Task: estimate the r2SCAN result for MnGd6Si2S14 [P3].
Answer: computed min. direct gap 1.70 eV

Q: What does HSE06 give for CaBa3Sb2O9 [P-3m1]?
A: The computed min. direct gap is 2.91 eV, the computed band gap in the presence of spin-orbit coupling is 2.76 eV and the computed spin-orbit-corrected direct band-gap energy is 2.87 eV.